Computed values

- monoclinic ZrO2 in P21/c, Pt on Zr's site, charge +1, spin 1/2, about C1 symmetry, nucleus: Zr with 7 O at 2.04 to 2.34 Å, 2.34 Å from the atom with the most spin: r2SCAN on HSE06 geometries (remark: hardly checked against measurements for such a metal; the isotropic part is numerically unsure by about 3 MHz; the isotropic part lacks core polarization; in a test radical the isotropic part was over 25% off the all-electron value) ⁹¹Zr isotropic hyperfine coupling constant 5.05 MHz
- ZrHfO4 in Pc, Mg_Hf–Sr_Hf complex, polar orthorhombic phase, Hf and Zr in alternate (001) planes, charge -1, spin 1/2, about C1 symmetry, nucleus: Zr with 7 O at 2.04 to 2.50 Å, 3.46 Å from the atom with the most spin: DD-PBE0 on HSE06 geometries (remark: this charge is never the stable one; the isotropic part is numerically unsure by about 3 MHz; the isotropic part lacks core polarization) ⁹¹Zr isotropic hyperfine coupling constant 4.87 MHz